Computed values

1. Fr2AsOCl3F2 [Cm, #8]: PET-MAD-S 1.6 (machine-learned potential) highest Gamma-point phonon wavenumber of the calculated cell 819.0 cm^-1, energy relative to the composition-weighted average of Fr2AsOF5 and Fr2AsOCl5 in their I4mm forms 27.67 meV per atom
2. InGaAl4As6 [P3m1, #156]: r2SCAN frequency of the lowest Γ-point optical mode (negative values denote imaginary frequencies) 37.00 cm^-1, mean phonon thermal conductivity κ_ph at a temperature of 300 K 26.93 W/mK, basal-plane (⊥ c) lattice thermal conductivity at T = 300 K 33.86 W/mK, orientation-averaged phonon thermal conductivity at 300 K for isotopically pure material 27.14 W/mK
3. Rb2ZnF6 [Fm-3m, #225]: r2SCAN+SOC formation energy per atom -2.19 eV per atom
4. La2PtTe [R-3m, #166]: HSE06 DOS within ~0.2 eV of E_F 0.393 states/eV per atom, ⟨v_F⟩ 2.893 10⁵ m/s, G_H 22.55 GPa, Hill-averaged Young's modulus 60.24 GPa, C11 90.55 GPa, C12 40.47 GPa
5. GaB3N4 [Cm, #8]: r2SCAN K_0 301 GPa
6. B1 baria: HSE06 lattice parameter along the a axis 5.531 angstrom, density 6.018 g cm⁻³, nearest-neighbor distance averaged over all atoms 2.766 angstrom, smallest first-neighbour distance of oxygen 2.766 angstrom, longest O bond length in the first coordination shell 2.766 angstrom [experiment: a = 5.5 Å (fcc), density = 5.992 g/cm³ (cubic, single crystal, 298 K)]
7. BiSF [P63mc]: r2SCAN+D3(BJ)-ATM formation energy per atom -1.39 eV per atom
8. Rh3Pd3Zn3In2Ga [Cmm2, #35]: r2SCAN density 10.52 g cm⁻³, nearest-neighbor distance averaged over all atoms 2.620 angstrom, lattice parameter along the a axis 4.432 angstrom, b-axis lattice constant 13.30 angstrom, unit-cell parameter c 6.018 angstrom, average nearest-neighbor distance around Ga (CN = 14) 2.856 angstrom